Computed values

* cubic MgNi2 [Fd-3m], Ag incorporated on the Ni sublattice, 1/16 substitution: PBEsol substitution energy 0.74 eV
* hexagonal Ca3Ag3AsP2 [P-6]: LDA atomic volume 19.1 Å^3/atom
* tetragonal AuAg2Sn(100) slab [I-4m2], 4.3 Å thick: PBEsol calculated bandgap 0.00 eV
* alpha-Ga4GeO8 [C2/m], Hg incorporated on the Ga sublattice (6-fold site), 1/8 substitution: r2SCAN+rVV10 net μ_spin per cell 1 μB, largest on-site spin moment 0.266 μB
* orthorhombic Fr2Se3(110) slab [Cmc21], 19.5 Å thick: r2SCAN surface formation energy 0.14 J/m2
* monoclinic HfTiMo2N4 [C2/m]: r2SCAN atomic volume 10.4 Å^3/atom
* monoclinic PVS4 [C2/m]: r2SCAN+D3(BJ) DOS near E_F (about ±0.4 eV) 0.330 states/eV per atom, spin polarization near the Fermi level 85.95 %, largest on-site spin moment 1.798 μB
* MnBi2GeS6 [R3], Sb substituting for Bi (site 1 of 2), 1 in 6: HISS (remark: not the ground state; doubtful: the cell isn't fully relaxed) calculated widest DOS gap near the Fermi level E_F 1.538 eV, calculated ε(lowest unoccupied) − ε(highest occupied) 1.538 eV, net μ_spin per cell 15 μB, largest on-site spin moment 4.575 μB